crystal; space group; theory; VB1–VB2 splitting [eV]
AgBiP₂S₆; P-1; r²SCAN+rVV10; 0.22